Computed values

formula	symmetry	system	method	remark	result	measured
perovskite SrBiO₃	-	biaxially strained by +1.5% in the (010) plane	GGA-PBEsol	-	effective mass of electrons 0.40 m0	-
FeNiF₆	R3̄	-	r²SCAN	-	formation energy -2.24 eV/atom	-
K₄TlInCl₆	C2/m	biaxially strained by +1.5% in the (010) plane	PET-OMAD-S (machine-learned potential)	-	strain-induced change in total energy 1.353 meV/atom; avg. in-plane stress (+ = tension) 0.461 GPa	-
ZnBi₂O₆	C2/m	-	r²SCAN	-	V/N 13.4 A^3/atom	-
Mo₇Al	Fm3̄m	-	WC	-	calculated energy band gap 0.00 eV	-
VRh8	I4/mmm	at 6 GPa	GGA-PBEsol	-	density of electronic states g(E) within roughly 0.2 eV on either side of the Fermi level 1.051 states/eV per atom	-
Pt₂SSeTe₂	R3m	-	HSE	doubtful: it includes the strain energy of another functional's geometry	formation energy -0.06 eV/atom	-
MoPt₂	P6/mmm	-	DFT-LDA	doubtful: it includes the strain energy of another functional's geometry	formation energy -0.21 eV/atom	-
Ge₂S₃H₂	R3̄	pressure: 6 GPa	RS-DDH	-	calculated energy band gap 3.01 eV	-
BaLaNO	Pca2₁	-	GW (G0W0@PBEsol)	-	calculated energy band gap 1.57 eV	-
L12 Pt₃Ag	Pm3̄m	-	GGA-PBEsol	doubtful	density of electronic states g(E) within roughly 0.2 eV on either side of the Fermi level 0.916 states/eV per atom	-
Mg₈TiSi₃O₁₆	Pm	-	B3PW91	-	calculated energy band gap 6.75 eV	-
Ag₂HgGeSe₂Te₂	Fmm2	-	r²SCAN	-	a 8.653 Å; lattice constant b 8.864 Å; cell length c 12.28 Å; crystal density 6.362 g/cc; average nearest-neighbor distance 2.562 Å	-
TaW₂Mo₅	P4/mmm	-	DFT-LDA	-	density of electronic states g(E) within roughly 0.4 eV on either side of the Fermi level 0.500 states/eV per atom	-
ZrSn₂PtSe₈	P2/m	-	PBE0	-	calculated energy band gap 1.61 eV	-
C₄H₁₂F₄O₂Se₂Sn₂	P1̄	uniaxial [100] strain of +2.4%, laterally clamped	ωB97X	-	calculated minimum vertical band gap 9.602 eV	-
HfTiP	P6̄2m	+1% [112̄0] uniaxial strain	GGA-PBEsol	doubtful: two programs disagree under PBEsol	k at 589 nm 3.530	-
W₃NbSe₈	P6̄m2	-	HSE06+D3(BJ)	doubtful: it includes the strain energy of another functional's geometry	formation energy -0.69 eV/atom	-
C₄F₆	R3̄m	biaxially strained by +1% in the (0001) plane	SevenNet-l3i5+D3(BJ) (machine-learned potential)	-	strain-induced change in total energy 0.209 meV/atom; avg. in-plane stress (+ = tension) 0.249 GPa	-
Ti₂SnPtS₈	P3m1	biaxially strained by -0.8% in the (0001) plane	rev-vdW-DF2	-	strain-induced change in total energy 1.380 meV/atom; avg. in-plane stress (+ = tension) -1.370 GPa	-
HfSiC₂	P4̄m2	-	HSE	-	lowest zone-center optical phonon frequency (negative if imaginary) 228.2 cm-1	-
TiTa₅Ge₃	R3	-	r2SCAN+SOC	-	density of electronic states g(E) within roughly 0.2 eV on either side of the Fermi level 0.417 states/eV per atom	-
AgCl	R3m	-	DFT-LDA	-	calculated minimum vertical band gap 0.877 eV	AgCl (Fm-3m): smallest direct gap 5.15 eV
Cu₃Al₅	C2/m	pressure: 8 GPa	GGA-PBEsol	-	V/N 13.2 A^3/atom	-